1. rock-salt BaTe [Fm-3m], +1.5% uniaxial strain along [001]: PBEsol elastic strain energy 2.026 meV atom⁻¹, uniaxial normal stress (compression negative) 1.038 GPa
2. AlBN2 [P-4m2, No. 115], +2% (110) biaxial strain: PET-OMAD-S (machine-learned potential) elastic strain energy 8.677 meV atom⁻¹, ⟨σ_∥⟩ (tension positive) 8.393 GPa
3. CdTe (cadmium(II) telluride), (001) biaxial strain, ε_∥ = +2%, ε_⊥ = 0: LDA elastic strain energy 7.734 meV atom⁻¹, ⟨σ_∥⟩ (tension positive) 1.824 GPa
4. beta-LiAl [Fd-3m], -1.5% uniaxial strain along [111]: PET-OMat-S (machine-learned potential) elastic strain energy 1.337 meV atom⁻¹, uniaxial normal stress (compression negative) -1.858 GPa
5. GaBAs2 [R3m, No. 160], +1.6% (0001) biaxial strain: r2SCAN elastic strain energy 5.845 meV atom⁻¹, ⟨σ_∥⟩ (tension positive) 3.138 GPa
6. Be2C [Fm-3m], -3% biaxial strain in the (001) plane: PET-OMat-S (machine-learned potential) elastic strain energy 22.49 meV atom⁻¹, ⟨σ_∥⟩ (tension positive) -18.34 GPa
7. alpha-germanium(II) telluride, +1.2% (0001) biaxial strain: PET-OMAD-S (machine-learned potential) elastic strain energy 1.705 meV atom⁻¹, ⟨σ_∥⟩ (tension positive) 0.858 GPa
8. CuAu-ordered Ga0.5Al0.5N [P-4m2, No. 115], -1% (001) biaxial strain: PBE+D3 elastic strain energy 2.037 meV atom⁻¹, ⟨σ_∥⟩ (tension positive) -2.809 GPa